Simulation summary

HSE06 gives the (101) surface plane of Nb1 Ta4 W5 (#123) (9.4 Å slab) a mean density of states in a window of roughly ±0.2 eV centred on E_F of 0.624 states/eV per atom.
optPBE-vdW predicts that substitutional Cd on the Ag site in Ag1 Co1 Hf4 (#123) (substitution level 1/4) has a mean density of states in a window of roughly ±0.4 eV centred on E_F of 0.694 states/eV per atom, a DOS spin polarization near E_F of -6.00 %, a net spin magnetisation per cell of 1.873 μB and a highest spin magnetic moment among all atomic sites of 0.617 μB.
PBEsol gives the (100) surface of Hg2Zn3S4Se (I-4m2) (7.9 Å film) an EA of 4.4 eV.
mBEEF gives the (010) surface plane of Co1 Pt1 W1 (#44) (9.2 Å slab) a mean density of states in a window of roughly ±0.2 eV centred on E_F of 0.850 states/eV per atom, a DOS spin polarization near E_F of -21.01 % and a highest spin magnetic moment among all atomic sites of 1.877 μB.
LAK gives beta-niobium subcarbide a mean density of states in a window of roughly ±0.4 eV centred on E_F of 0.429 states/eV per atom.
r²SCAN gives the (110) surface plane of Cr4 N1 (#43) (9.4 Å slab) a surface formation energy of 2.8 J/m^2.
PBEsol gives the (010) surface plane of wolframite-type nickel(II) tungstate (11.2 Å slab) (remark: not the ground state) a highest spin magnetic moment among all atomic sites of 1.538 μB.
PBEsol gives the (101̄0) surface plane of Ge2 Nb3 Si1 Ti3 (#189) (5.9 Å slab) an E_vac − E_F of 4.0 eV.
PBEsol predicts that neutral N in an interstitial position in Hf2 P4 Sc1 Y1 (#10) (32-atom supercell, referenced to the pure elements) has a formation enthalpy of 0.9 eV.
HSE06+D3 predicts that Zr3TiSe8 (R-3m) has an a of 7.445 Å, a c-axis length of 19.41 Å, a crystallographic density D_x of 5.096 g cm⁻³, a ⟨d_NN⟩ of 2.614 Å and an average spacing between neighboring layers of 6.472 Å.
r²SCAN gives Co4 Cu1 Hf8 Rh3 (#139) a ΔH_f of -0.6 eV/atom.
PBEsol predicts that C2 Hf3 S2 Sc1 (#156) has a bulk elastic modulus of 173 GPa.